DFT results

Na_C in cubic diamond (C) (net spin moment: 2 μB for charge +1, 3 μB for charge 0, metastable defect configuration for charge +1) was studied in r2SCAN meta-GGA (remark: may be a broken-symmetry spin state; such energies were too low in their lab check), where its vertical emission energy if radiative (electron capture at charge +1) equals 3.33 eV, its vertical photoionization energy (electron release from charge 0) equals 3.44 eV, its vertical emission energy if radiative (hole capture at charge 0) equals 0.92 eV and its vertical photoionization energy (hole release from charge +1) equals 1.02 eV. Within r2SCAN meta-GGA, W_i in baddeleyite-type HfO2 (spin magnetic moments of 1 and 0 μB in charge states -3 and -4, respectively) (remark: one charge is never the lowest (negative U); one charge would lose its carrier to a band; the host also self-traps holes; such energies were too low in their lab check) is found to have a vertical emission energy if radiative (hole capture at charge -4) of 3.79 eV. Within HISS, a nearest-neighbor Mg_Si–Si_N pair in β-Si3N4 (N site with 3 Si ligands, mean bond length 1.74 Å, net spin moment 1 μB when the charge is -2 and 0 μB when it is -3) (remark: the pair isn't bound at some charges; such values missed their lab check) is found to have a vertical emission energy if radiative (electron capture at charge -2) of 0.56 eV, a vertical photoionization energy (electron release from charge -3) of 2.98 eV, a vertical emission energy if radiative (hole capture at charge -3) of 3.65 eV and a vertical photoionization energy (hole release from charge -2) of 6.07 eV. Te_O in corundum (Al2O3) (net spin moment: 1 μB for charge +3, 0 μB for charge +2, metastable defect configuration for charge +3) was studied in DD-r2SCAN (remark: one charge is never the lowest (negative U); such values missed their lab check), where its vertical emission energy if radiative (electron capture at charge +3) equals 5.51 eV, its vertical photoionization energy (electron release from charge +2) equals 8.39 eV, its vertical emission energy if radiative (hole capture at charge +2) equals 1.76 eV and its vertical photoionization energy (hole release from charge +3) equals 4.64 eV. Bi_Si in sinoite (Si2N2O) (spin magnetic moments of 0 and 1 μB in charge states +1 and 0, respectively) was studied in r2SCAN meta-GGA (remark: such energies were too low in their lab check), where its vertical emission energy if radiative (electron capture at charge +1) equals 3.42 eV, its vertical photoionization energy (electron release from charge 0) equals 5.43 eV, its vertical emission energy if radiative (hole capture at charge 0) equals 0.20 eV and its vertical photoionization energy (hole release from charge +1) equals 2.21 eV. Ir_Ga in GaP (spin magnetic moments of 1 and 0 μB in charge states +1 and 0, respectively) was studied in HSE06 hybrid DFT (remark: the spin is unsure; such energies were too low in their lab check), where its vertical emission energy if radiative (electron capture at charge +1) equals 1.38 eV, its vertical photoionization energy (electron release from charge 0) equals 1.88 eV, its vertical emission energy if radiative (hole capture at charge 0) equals 0.38 eV and its vertical photoionization energy (hole release from charge +1) equals 0.88 eV. Ru_Sn in rutile SnO2 (spin magnetic moments of 3 and 2 μB in charge states +1 and 0, respectively) was studied in HISS (remark: such values missed their lab check), where its vertical emission energy if radiative (electron capture at charge +1) equals 1.60 eV, its vertical photoionization energy (electron release from charge 0) equals 3.13 eV, its vertical emission energy if radiative (hole capture at charge 0) equals 0.92 eV and its vertical photoionization energy (hole release from charge +1) equals 2.46 eV. Within DD-r2SCAN, Co_Al in AlN (spin magnetic moments of 5 and 4 μB in charge states +1 and 0, respectively) (remark: such values missed their lab check) is found to have a vertical emission energy if radiative (electron capture at charge +1) of 5.10 eV, a vertical photoionization energy (electron release from charge 0) of 6.22 eV, a vertical emission energy if radiative (hole capture at charge 0) of 0.43 eV and a vertical photoionization energy (hole release from charge +1) of 1.55 eV. Within HSE06 hybrid DFT, Tc_In in bixbyite In2O3 (In site with 6 O ligands, mean bond length 2.19 Å, net spin moment 2 μB when the charge is +2 and 3 μB when it is +1, metastable geometry at charge +1) (remark: the host also self-traps holes; such energies were too low in their lab check) is found to have a vertical emission energy if radiative (hole capture at charge +1) of 0.56 eV. Within HSE06 hybrid DFT, a nearest-neighbor Sc_Hf–V_O pair in HfZrO4 in #7 (at an O site coordinated by 2 Hf and 1 Zr (mean distance 2.11 Å), magnetic moment 1 μB in charge state 0 and 0 μB in charge state -1, metastable configuration in charge state -1) (remark: such energies were too low in their lab check) is found to have a vertical emission energy if radiative (electron capture at charge 0) of 0.31 eV and a vertical photoionization energy (electron release from charge -1) of 2.07 eV. V_O in wurtzite BeO (spin magnetic moments of 1 and 0 μB in charge states +1 and 0, respectively) was studied in DD-r2SCAN (remark: such values missed their lab check), where its vertical emission energy if radiative (electron capture at charge +1) equals 4.40 eV, its vertical photoionization energy (electron release from charge 0) equals 8.19 eV, its vertical emission energy if radiative (hole capture at charge 0) equals 3.52 eV and its vertical photoionization energy (hole release from charge +1) equals 7.31 eV. Cu_Ti in tetragonal SrTiO3 in #140 (spin magnetic moments of 1 and 0 μB in charge states +2 and +1, respectively) was studied in r2SCAN meta-GGA (remark: depends on the cell's size; may include a distortion of the host itself; such energies were too low in their lab check), where its vertical emission energy if radiative (electron capture at charge +2) equals 1.30 eV and its vertical photoionization energy (hole release from charge +2) equals 1.00 eV. A nearest-neighbor Al_Si–V_Si pair in 4H-SiC (hk configuration on the Si sublattice, M = 1 μB (q = 0) and 2 μB (q = -1), metastable geometry in the 0 charge state) was studied in HSE06 hybrid DFT (remark: the same atoms are lower as another defect; may be a broken-symmetry spin state; the spin is unsure; the pair isn't bound at some charges; such energies were too low in their lab check), where its vertical emission energy if radiative (electron capture at charge 0) equals 2.22 eV, its vertical photoionization energy (electron release from charge -1) equals 2.79 eV, its vertical emission energy if radiative (hole capture at charge -1) equals 0.35 eV and its vertical photoionization energy (hole release from charge 0) equals 0.92 eV. Cd on Ge's site in rutile GeO2 in P42/mnm (net spin 1 μB at charge -1 and 0 μB at charge -2) was studied in r2SCAN meta-GGA (remark: such energies were too low in their lab check), where its vertical emission energy if radiative (electron capture at charge -1) equals 0.90 eV, its vertical photoionization energy (electron release from charge -2) equals 2.23 eV, its vertical emission energy if radiative (hole capture at charge -2) equals 0.27 eV and its vertical photoionization energy (hole release from charge -1) equals 1.61 eV. Within HISS, Fe_La in hexagonal La2O3 (net spin moment: 6 μB for charge +3, 7 μB for charge +2, metastable defect configuration for charge +3) (remark: the same atoms are lower as another defect; may be a broken-symmetry spin state; such values missed their lab check) is found to have a vertical emission energy if radiative (electron capture at charge +3) of 3.69 eV. As_O in monoclinic ZrO2 in #14 (O site with 4 Zr ligands, mean bond length 2.21 Å, net spin moment 0 μB when the charge is +5 and 1 μB when it is +4, metastable geometry at charge +5) was studied in HISS (remark: it has rearranged away from the named sites; one charge is never the lowest (negative U); an unsure charge correction; the host also self-traps holes; such values missed their lab check), where its vertical emission energy if radiative (hole capture at charge +4) equals 0.42 eV and its vertical photoionization energy (hole release from charge +5) equals 5.27 eV.